Si3N4(10−10) (β-silicon nitride structure) with a Ru(0001) overlayer by r2SCAN+rVV10 with HSE06 band edges => n-type SBH 3.53 eV
ZnS(110) covered by ZrRuSi by r2SCAN with HSE06 band edges (remark: this method failed its lab check) => n-type SBH 1.26 eV, p-type SBH 2.10 eV
Si(110) covered by ScSi, with interfacial S by r2SCAN with HSE06 band edges (remark: this method failed its lab check) => n-type SBH 0.36 eV, p-type SBH 0.76 eV
diamond(100) covered by YRh2 by r2SCAN with HSE06 band edges (remark: this method failed its lab check) => n-type SBH 3.94 eV, p-type SBH 1.36 eV
LaInO3(100) (orthorhombic perovskite type) with an Ag(111) overlayer by r2SCAN+rVV10 with HSE06 band edges => n-type SBH 1.39 eV
AlN(000-1) covered by HfPd3 by r2SCAN with HSE06 band edges (remark: this method failed its lab check) => n-type SBH 3.04 eV, p-type SBH 2.57 eV
In(110) (I4/mmm)/ScNbO4(11-1) (P2/c) by r2SCAN+rVV10 with HSE06 band edges (remark: this method failed a lab check: a barrier's change between two metals on one substrate) => n-type SBH 0.80 eV, p-type SBH 4.34 eV
V2B3(010) (Cmcm)/NaH(100) (Fm-3m) by r2SCAN+rVV10 with HSE06 band edges (remark: this method failed a lab check: a barrier's change between two metals on one substrate) => n-type SBH 1.29 eV, p-type SBH 3.60 eV
4H-SiC(0001) covered by YTe by r2SCAN with HSE06 band edges (remark: this method failed its lab check) => n-type SBH 0.67 eV, p-type SBH 2.47 eV
P63/mmc Tl(0001) on P42/mnm TiO2(100) by r2SCAN+rVV10 with HSE06 band edges (remark: this method failed a lab check: a barrier's change between two metals on one substrate) => n-type SBH 0.46 eV, p-type SBH 2.92 eV
YF3(010) (β-YF3 type) with a Ni(111) overlayer by r2SCAN+rVV10 with HSE06 band edges => n-type SBH 3.92 eV
Nb4O5(100) (P42/nmc)/AgAlS2(110) (I-42d) by r2SCAN+rVV10 with HSE06 band edges (remark: this method failed a lab check: a barrier's change between two metals on one substrate) => n-type SBH 1.48 eV, p-type SBH 1.71 eV
NiAs2 on diamond(001) by r2SCAN with HSE06 band edges (remark: this method failed its lab check) => n-type SBH 4.42 eV, p-type SBH 0.88 eV
GaN(0001) covered by ScCu2Ga by r2SCAN with HSE06 band edges (remark: this method failed its lab check) => n-type SBH 1.25 eV, p-type SBH 1.90 eV
c-BN(110) covered by NiGe by r2SCAN with HSE06 band edges (remark: this method failed its lab check) => n-type SBH 2.97 eV, p-type SBH 2.81 eV
Pm-3m HfRu(110) on Pca21 Bi2MoO6(100) by r2SCAN+rVV10 with HSE06 band edges (remark: this method failed a lab check: a barrier's change between two metals on one substrate) => n-type SBH 0.26 eV, p-type SBH 2.78 eV